wurtzite AlN (P63mc), pair made of Ti at the Al position and Li at the Al position (TiAl–LiAl), charge +1, spin 1, about C1 symmetry, nucleus: N with 3 Al at 1.89 to 1.90 Å and 1 Li at 2.28 Å, 3.45 Å from the atom with the most spin | HSE (remark: the ground state is unsure) | isotropic ¹⁴N hfcc: 10.2 MHz | ¹⁴N dipolar HFCC A_dip (A∥ = A_iso + 2A_dip): 17.1 MHz | e²Qq/h (¹⁴N): 5.43 MHz | quadrupolar asymmetry parameter ηQ: 0.02 | local spin population from Voronoi analysis: 0.733 electrons | site-projected net spin of s character (PAW sphere): 0.017 electrons
gaseous YCl2(NHMe), name: dichloro(methylamido)yttrium | binary-encounter-Bethe (BEB) theory on G0W0 levels//ωB97X-D3(BJ) (remark: not checked against measurements) | Maxwellian electron-impact ionization rate coefficient at Te = 2 eV: 4.9e-16 m³/s | Maxwellian electron-impact ionization rate coefficient at Te = 3 eV: 4.1e-15 m³/s | Maxwellian electron-impact ionization rate coefficient at Te = 5 eV: 2.6e-14 m³/s | Maxwellian electron-impact ionization rate coefficient at Te = 10 eV: 1.3e-13 m³/s